DFT results

bare tungsten(110), reaction HfCl4 → HfCl3* + Cl* at a full inhibitor layer of pinacolborane (bound by HBpin → BC6H12O2* + ½ H2; 2.7 per nm²), 10 Pa gas pressure, 1.48 nm² cell
functional: transition-state theory on r2SCAN+rVV10
remark: not checked against measurements; from a constrained structure, not a true saddle; the inhibitors move aside, over an unknown barrier; the product can fall back, so it assumes a further step that takes 1 s; the top may be a constrained point on the way into the layer; with estimated vibrations
log₁₀ of the net reaction rate per surface site (s⁻¹) at 150 °C, side reactions ignored: -8.0
log₁₀ of the net reaction rate per surface site (s⁻¹) at 250 °C, side reactions ignored: -9.2
log₁₀ of the net reaction rate per surface site (s⁻¹) at 350 °C, side reactions ignored: -9.9

amorphous SiO$_2$ with 4.1×10¹⁴ OH/cm², reaction CoCp(CO)2 → Co(C5H5)(CO)* + CO (CoCp(CO)2 = dicarbonyl(cyclopentadienyl)cobalt) at a full inhibitor layer of acetic acid (bound by AcOH + OH* → C2H3O2* + H2O; 3.4 per nm²), less one molecule per cell,, 10 Pa gas pressure, 1.45 nm² cell
functional: transition-state theory on rev-vdW-DF2//r2SCAN+rVV10
remark: not checked against measurements; a higher saddle may lie on the way; no saddle was found; one patch of a glass that a learned potential made; the products lie above the transition state; the slab has a lower form; with estimated vibrations
log₁₀ of the net reaction rate per surface site (s⁻¹) at 150 °C, side reactions ignored: -18.5
log₁₀ of the net reaction rate per surface site (s⁻¹) at 250 °C, side reactions ignored: -14.9
log₁₀ of the net reaction rate per surface site (s⁻¹) at 350 °C, side reactions ignored: -12.4

amorphous HfO2 with 6.7 OH per nm², reaction O-H* + Hf(NMe2)4 → O-Hf(NMe2)3* + HNMe2 (Hf(NMe2)4 = tetrakis(dimethylamido)hafnium) at a full inhibitor layer of butyl(dimethylamino)dimethylsilane (bound by SiMe2(nBu)(NMe2) + H* → SiC6H15* + C2H7N; 2.5 per nm²), less one molecule per cell,, 1.19 nm² cell, gas at 10 Pa
functional: transition-state theory on rev-vdW-DF2//r2SCAN+rVV10
remark: not checked against measurements; one patch of a glass that a learned potential made; with estimated vibrations
log₁₀ of the net reaction rate per surface site (s⁻¹) at 150 °C, side reactions ignored: -2.8
log₁₀ of the net reaction rate per surface site (s⁻¹) at 250 °C, side reactions ignored: -3.5
log₁₀ of the net reaction rate per surface site (s⁻¹) at 350 °C, side reactions ignored: -4.0

bare (100) face of TiN, reaction [CH3O3S]* + Ru(EtCp)2 → EtCp* + [CH3O3S]Ru(EtCp)* (Ru(EtCp)2 = bis(ethylcyclopentadienyl)ruthenium) at a full inhibitor layer of methanesulfonic acid (bound by MeSO3H → CH3SO3* + ½ H2; 5.6 per nm²), less one molecule per cell,, 10 Pa gas pressure, 1.78 nm² cell
functional: transition-state theory on rev-vdW-DF2//r2SCAN+rVV10
remark: not checked against measurements; a lower path may exist; from a constrained structure, not a true saddle; the final products' energy is unknown; with estimated vibrations
log₁₀ of the net reaction rate per surface site (s⁻¹) at 150 °C, side reactions ignored: -80.4
log₁₀ of the net reaction rate per surface site (s⁻¹) at 250 °C, side reactions ignored: -65.2
log₁₀ of the net reaction rate per surface site (s⁻¹) at 350 °C, side reactions ignored: -54.9